First-principles data

Compound  Space group  Case  Functional  Remark  Result
Hf₆CN₂  P3̄1m, trigonal  (112̄0)-oriented surface, 8.3 Å thin film  vdW-DF3-opt2  doubtful: it includes the strain energy of another functional's geometry  surface energy 2.73 J/m2
GaZn₃O₄  I4̄2m, tetragonal  -  SOGGA  -  density of states within about 0.4 eV of the Fermi level 0.106 states/eV per atom
InGaAlAs3  P3m1  (11-20) surface, 10.3 Å film  HSE06  -  mean distance to the nearest neighbour 2.471 Å; distance between the film's outermost nuclei 9.105 Å; shortest distance between two atoms 2.416 Å
PtCoSi  F4̄3m, cubic  (110)-oriented surface, 9.6 Å thin film  PBEsol  -  mean distance to the nearest neighbour 2.336 Å; distance between the film's outermost nuclei 7.761 Å; shortest distance between two atoms 2.293 Å
Ta5W3  Im-3m  -  PBEsol  doubtful  energy of mixing from W and Ta in the Im-3m structure -69.22 meV/atom
RhTiAs  P6̄2m, hexagonal  (101̄0)-oriented surface, 11.1 Å thin film  r2SCAN+SOC  doubtful: it includes the strain energy of another functional's geometry  surface energy 1.99 J/m2
InTi₄  -  (010) thin film, approximately 8 Å in thickness, {001}-oriented in the parent tetragonal frame, thallium in place of the outermost indium  WC  -  density of states within about 0.2 eV of the Fermi level 1.408 states/eV per atom; spin polarisation near the Fermi level 6.95 %; largest spin moment on one atom 0.854 μB
Sn₂ZrHfSe₈  P3̄m1, trigonal  point defect As_Se (site 2 of 4), 1/24 substitution  HSE06+D3(BJ)  doubtful: the k-mesh, or the interpolation on it, may be too coarse  net spin moment of the cell 0.000 μB; largest spin moment on one atom 0.000 μB
AlInLa  P6̄m2, hexagonal  (112̄0)-oriented surface, 4.8 Å thin film  PBEsol  -  mean distance to the nearest neighbour 2.947 Å; distance between the film's outermost nuclei 2.846 Å; shortest distance between two atoms 2.806 Å
Sc15Mo3N17F  P1  -  r²SCAN  -  density of states within about 0.4 eV of the Fermi level 0.325 states/eV per atom
hexagonal Gd2O2S  P-3m1  (10-11) surface, 5.9 Å film  PBEsol+SOC  -  magnetic moment 2.78 μB/atom
TaCs₂Br₆  P3̄m1, trigonal  (0001)-oriented surface, 6.3 Å thin film  r2SCAN+SOC  -  density of states within about 0.2 eV of the Fermi level 1.039 states/eV per atom
A15 Nb₃Si  -  point defect Re_Nb, 1/24 substitution  HSE06  doubtful: the cell isn't fully relaxed  density of states within about 0.4 eV of the Fermi level 0.780 states/eV per atom
Mg3Ag2Ga4Al2  P-3m1  (10-10) surface, 7.6 Å film  LDA  -  density of states within about 0.2 eV of the Fermi level 0.389 states/eV per atom
V₂Zr₃C₅  C2/m, monoclinic  point defect Vac_C⁰ (next to 1 V and 5 Zr), cell size N_atoms = 30  r2SCAN+D3(BJ)-ATM  -  density of states within about 0.4 eV of the Fermi level 0.367 states/eV per atom
Sc₂As  P4/nmm, tetragonal  (001)-oriented surface, 22.3 Å thin film  TASK  -  density of states within about 0.2 eV of the Fermi level 0.808 states/eV per atom
AcFBrI  R3m, rhombohedral  2D slab, thickness 1 layer  TASK  -  calculated smallest direct gap 5.359 eV
KTlInF7  Amm2  -  PBE0  doubtful: it includes the strain energy of another functional's geometry  energy of mixing from KTl2F7 and KIn2F7 in the Cmmm structure 4.275 meV/atom
SnAuSb₂  I4̄2d, tetragonal  -  HSE06  -  density of states within about 0.2 eV of the Fermi level 0.457 states/eV per atom
AlScGa₂O₆  R3, rhombohedral  -  B1WC  -  volume 9.7 Å³/atom
SnFe₃Ge  -  (101̄1) thin film, thickness: approx. 8 Å, indexing: ordered cell, substitution: Co for outermost Fe  r²SCAN  -  density of states within about 0.2 eV of the Fermi level 0.583 states/eV per atom; spin polarisation near the Fermi level -24.44 %; largest spin moment on one atom 2.562 μB
ZnLa₂Si  P2₁/m, monoclinic  point defect Cᵢ⁰, cell size N_atoms = 32  HSE06  -  density of states within about 0.4 eV of the Fermi level 0.682 states/eV per atom
Ta₂NiS₆  -  point defect V_Ta⁰ in a sheet, cell size N_atoms = 27  r²SCAN  -  density of states within about 0.4 eV of the Fermi level 0.179 states/eV per atom
W₅Ta₂  C2/m, monoclinic  -  BEEF-vdW  doubtful: it includes the strain energy of another functional's geometry  formation energy -0.08 eV/atom